Sc₄Pd₅Ag (space group P4/mmm, no. 123), (110) slab, d_slab = 7.0 Å by DFT (r2SCAN) → density of electronic states g(E) within roughly 0.2 eV on either side of the Fermi level 0.584 states/eV per atom
Zr₄PtAg (space group P4/mmm, no. 123) by MS-PBEl → density of electronic states g(E) within roughly 0.2 eV on either side of the Fermi level 0.533 states/eV per atom
TaNbWMo, (110) film, about 9 Å thick by hybrid DFT (HSE06) → density of electronic states g(E) within roughly 0.2 eV on either side of the Fermi level 0.691 states/eV per atom
TiRh₅Zn₂ (space group I4/mmm, no. 139), (100) slab, d_slab = 7.8 Å by DFT (LDA) → density of electronic states g(E) within roughly 0.2 eV on either side of the Fermi level 0.849 states/eV per atom
Hf₆PtTe₂ (space group P6̄2m, no. 189) by rMS-RPBEl → density of electronic states g(E) within roughly 0.2 eV on either side of the Fermi level 0.508 states/eV per atom
VMo4Ir5 (space group P4/mmm) by DFT (PBEsol) → density of electronic states g(E) within roughly 0.2 eV on either side of the Fermi level 0.698 states/eV per atom
TiPt₃Si₆ (space group P3m1, no. 156), (112̄0) slab, d_slab = 3.8 Å by v2-sregTM (remark: doubtful: the average over energy may be far from the value at the Fermi level itself, and can even change the other way) → density of electronic states g(E) within roughly 0.2 eV on either side of the Fermi level 0.468 states/eV per atom
Mg₃La₃PdIn₂ (space group P6̄2m, no. 189), (101̄0) slab, d_slab = 13.2 Å by hybrid DFT (HSE06) → density of electronic states g(E) within roughly 0.2 eV on either side of the Fermi level 0.891 states/eV per atom
Sc₃RhGaAl₂Sn₂, (010) thin film, ~12 Å thick ({10-10} of the parent hexagonal lattice), outermost Sc replaced by Zr by DFT (PBEsol) → density of electronic states g(E) within roughly 0.2 eV on either side of the Fermi level 0.320 states/eV per atom
ScZrN₂ (space group R3̄m, no. 166), (112̄0) slab, d_slab = 4.8 Å by WC → density of electronic states g(E) within roughly 0.2 eV on either side of the Fermi level 0.351 states/eV per atom
Hf₄NiSi (space group P4/mcc, no. 124), (101) slab, d_slab = 6.0 Å by hybrid DFT (HSE06) → density of electronic states g(E) within roughly 0.2 eV on either side of the Fermi level 0.650 states/eV per atom
MoSn₅ (space group I4/mcm, no. 140), (100) slab, d_slab = 10.7 Å by DFT (r2SCAN) → density of electronic states g(E) within roughly 0.2 eV on either side of the Fermi level 0.525 states/eV per atom
Hf₂GaC (space group R3̄m, no. 166) by r²SCAN+SOC → density of electronic states g(E) within roughly 0.2 eV on either side of the Fermi level 0.262 states/eV per atom, Fermi velocity averaged over the Fermi surface 6.681 10⁵ m/s
Mg₂Y₃Au₃Zn (space group Amm2, no. 38), (010) slab, d_slab = 6.5 Å by DFT (PBEsol) → density of electronic states g(E) within roughly 0.2 eV on either side of the Fermi level 0.965 states/eV per atom
NiCuZnAl (space group P4mm), (110) surface, 6.1 Å film by DFT (PBEsol) (remark: doubtful) → density of electronic states g(E) within roughly 0.2 eV on either side of the Fermi level 0.378 states/eV per atom
Ge₂Si₂C (space group Imm2, no. 44), (100) slab, d_slab = 7.1 Å by DFT (LDA) (remark: doubtful: the cells may differ in a second way, such as a distortion that only some of them made, so their differences needn't come from the stated change) → density of electronic states g(E) within roughly 0.2 eV on either side of the Fermi level 0.242 states/eV per atom